Within HSE06, substitutional Rb on the Cs site (Rb_Cs) in trigonal cesium molybdenum fluoride (Cs2MoF6) (space group P-3m1) (1 out of 6) (remark: doubtful: the cells may differ in a second way, such as a distortion that only some of them made, so their differences needn't come from the stated change) is found to have a calculated width of the largest electronic gap close to E_F of 3.928 eV and a calculated gap between the highest occupied and lowest unoccupied levels of 2.354 eV.